Simulation summary

We ran r2SCAN meta-GGA on Rb4IrO4 (I4/m) and found that its electron m* (∥ c) is 39 m_0.
When Na(H3PO4)(H2PO4) (P21/c) is calculated with r2SCAN meta-GGA, the effective mass m_n* for electrons 9° away from the a axis is 0.56 m_0 and the electron effective mass perpendicular to that direction is 0.55 m_0.
When KTlGeS3 (C2/m) is calculated with r²SCAN+rVV10, the m_e* along b is 0.66 m_0, the electron m* at 2° relative to [10−1] is 1.0 m_0 and the effective mass of electrons at an angle of 21° to the normal of the ab plane is 3.1 m_0.
We ran r²SCAN+rVV10 on Sr3CaBr6Cl2 (C2/m) and found that its m_e* along b is 0.40 m_0, its effective electron mass at 2° to the a* axis is 0.42 m_0 and its electron effective mass in a direction tilted 2 degrees from the c axis is 0.54 m_0.
We ran r²SCAN+rVV10 on LiScTeSe (P3m1) and found that its in-plane (ab) electron effective mass is 0.80 m_0 and its electron m* (∥ c) is 4.6 m_0.
We ran r²SCAN+rVV10 on C14H24N2O16S2 (P-1) and found that its m_e* along a is 12 m_0.
We ran r²SCAN+rVV10 on C20H44Li2N4 (P-1) and found that its electron m* at 18° relative to [1−11] is 1.4 m_0, its effective mass of electrons at an angle of 17° to the normal of the ab plane is 4.6 m_0 and its effective mass m_n* for electrons 23° away from the a axis is 9.2 m_0.
We ran r²SCAN+rVV10 on C17H11Cl2N3O (P-1) and found that its electron m* at 19° relative to [10−1] is 2.0 m_0, its conduction-band effective mass 20° off the ac-plane normal is 11 m_0 and its electron m* at 27° relative to [101] is 49 m_0.
When alpha-CaSiN2 is calculated with r2SCAN meta-GGA, the electron m* (∥ c) is 1.6 m_0, the m_e* along a is 1.8 m_0 and the m_e* along b is 4.5 m_0.
We ran r2SCAN meta-GGA on Tm4O4(BO3)Cl (P2_1/c) and found that its m_e* along b is 2.1 m_0, its effective mass of electrons at an angle of 12° to the normal of the ab plane is 7.9 m_0 and its effective mass m_n* for electrons 12° away from the a axis is 14 m_0.
We ran r²SCAN+rVV10 on Ba2HI2Cl (P-4m2) and found that its in-plane (ab) electron effective mass is 0.41 m_0 and its electron m* (∥ c) is 1.2 m_0.
When KCuTiBr6 (C2) is calculated with r²SCAN+rVV10, the effective electron mass at 3° to the a* axis is 4.2 m_0, the m_e* along b is 9.4 m_0 and the electron effective mass in a direction tilted 3 degrees from the c axis is 20 m_0.